Formula & Theory & Remark & BDE at 0 K [eV] \\
\hline
bond scission in a free In(O2CH) molecule yielding In and O2CH & CCSD(T)//ωB97X-D3(BJ) & not checked against measurements & 4.61 \\
gas-phase dissociation Ru(EtCp) → Ru + EtCp & CCSD(T)//ωB97X-D3(BJ) & not checked against measurements; some of this molecule's thresholds have a large triples correction; an atom's spin-orbit lowering may be too small & 3.43 \\
gas-phase bond fission of ScCl3 yielding ScCl2 + Cl & B2GP-PLYP-D3(BJ)//ωB97X-D3(BJ) & not checked against measurements & 5.31 \\
the gas-phase dissociation Mo(CO)(PF3) → Mo(CO) + PF3 & PBE0-D3(BJ)//ωB97X-D3(BJ) & not checked against measurements; a ground state's spin is unsure & 1.56 \\